W in place of one Ti atom 4.6 Å below the Si/Ti-terminated C54-TiSi2(131) surface, axes a < b < c by BEEF-vdW on rescaled rev-vdW-DF2 geometries (remark: the same calculation in rev-vdW-DF2 missed its lab check on pure metals) -> substitution energy of W for Ti relative to bulk W and bulk Ti 0.54 eV
gaseous WF4Cl⁻, anion of: chlorotetrafluorotungsten by ωB97M-V//ωB97X-D3(BJ) -> multiplicity of the electronic ground state 3
*POF3 → *PF2O + *F over Rh(211) by optB88-vdW//rev-vdW-DF2 (remark: not checked against measurements) -> energy of reaction with all species adsorbed separately -1.02 eV
clean Si(111)-2×2 with adatoms, reaction SnH4(g) → SnH3* + H* (dissociative adsorption; SnH3 goes to the Si adatom and H to the Si rest atom) at an adatom and the nearest rest atom (bare Si and bare Si), 1.54 nm² cell by RPBE//r2SCAN+rVV10 (remark: not checked against measurements) -> binding energy before reaction (negative if bound) 0.10 eV, energy of reaction from isolated reactants to product, at the best site identified -1.62 eV
amorphous Si3N4 with 4.3 NH2 and 4.3 NH per nm², reaction N-H* + Ru(PhEt)(Et-chd) → N-Ru(Et-chd)(PhEt·H)* (Ru(PhEt)(Et-chd) = (1-ethyl-1,4-cyclohexadiene)(ethylbenzene)ruthenium) at a full inhibitor layer of butanal (bound by butanal → C4H8O*; 0.9 per nm²), 1.16 nm² cell, gas at 10 Pa by transition-state theory on rev-vdW-DF2//r2SCAN+rVV10 (remark: not checked against measurements; an unconfirmed saddle; its edge-sharing tetrahedra may be unusually reactive; one patch of a glass that a learned potential made; the slab has a lower form; with estimated vibrations) -> log10 of the rate constant from the adsorbed state in s⁻¹ at 250 °C -6.5
dangling bond of C3≡Si• type near the Al2O3/4H-SiC(0001) interface, 0.9 Å into the 4H-SiC from interface 1, the Si face, (0001), of 4H-SiC against Al2O3, Fermi level at the VBM of 4H-SiC, against H2 molecules by HISS (remark: one site in one model; not checked against measurements) -> E_f from the H-passivated site, q = +1 -0.40 eV, E_f from the H-passivated site, q = 0 1.57 eV, E_f from the H-passivated site, q = -1 4.57 eV
uncovered (110) face of molybdenum, surface Mo atom (bonded to 10 Mo, and to O of the adsorbate; 0.1 Å above the adsorbate-free surface's top heavy atom; one of 3 alike) beside reacted CO2 (split into O (on Mo) and CO (on Mo)), coverage 0.89 per nm² by r2SCAN ΔSCF on r2SCAN+rVV10 geometries (remark: other products may be lower) -> Mo 3d5/2 binding energy (referenced to the Fermi level, calibrated to one measured line) 228.02 eV, Mo 3d5/2 chemical shift referenced to the substrate's own Mo 3d5/2 line 0.12 eV, initial-state component of the Mo 3d5/2 binding energy shift with respect to the substrate line 0.28 eV, final-state term of ΔEB(Mo 3d5/2) relative to the substrate peak -0.16 eV
slab model of the monoclinic ZrO2 (111) surface (P21/c, free-standing, 5 cation layers), with 1 H2O taken up on each face per 49 Å² cell by r2SCAN on r2SCAN+rVV10 geometries (remark: not checked against measurements) -> formation energy relative to monoclinic P21/c bulk and gas-phase H2O at 0 K 254.3 meV per cation